DFT (PBEsol) gives the band of the symmetric C-H stretch of CH3 bonded to C (one mode per cell) at the reacting site after the step O-SiMe3* + ZnEt2 → O-ZnEt* + SiMe3Et (earlier: SiMe3(NMe2) binds at O-H and loses NMe2 as HNMe2) on SiO2(101) (α-cristobalite, 4.9 single silanols/nm²) (computational cell 1.6 nm² in area) (remark: the product may have lower forms) a mean length of the stretching bonds of 1.104 Å. DD-PBE0 on HSE06 geometries predicts that a complex of a La-on-Hf substitution and a Sc-on-Hf substitution (La_Hf–Sc_Hf) in ordered Hf0.5Zr0.5O2 (space group Pc, No. 7) (polar orthorhombic phase, Hf and Zr in alternate (001) planes, charge -1, spin 1/2, about C1 symmetry, nucleus: Zr with 7 O at 2.02 to 2.29 Å, 2.09 Å from the atom with the most spin) (remark: this charge is never the stable one; the isotropic part lacks core polarization) has an axial ⁹¹Zr hyperfine coupling b (A∥ = a + 2b) of 0.66 MHz. RPBE//rev-vdW-DF2 predicts that the reaction CH3OH* → CH2OH* + H* on Ru(10-15) precovered with 0.6 p-cymene per nm² (1.69 nm² cell, cymene: p-cymene) (remark: the search may have missed a lower arrangement of the layer; the clean surface's cell may differ in width) has an energy of the transition state less that on the clean surface, both relative to the gas of 0.16 eV. r2SCAN meta-GGA gives Ni in an interstitial position (Ni_i) in NbN (niobium nitride) (space group P-6m2, No. 187) a Bader charge of Ni of -0.24 e, a magnetic moment of Ni of 0.25 μB, a relaxation volume of 13.5 Å³, a shortest Ni-N distance of 1.85 Å and a shortest Ni-Nb distance of 2.35 Å.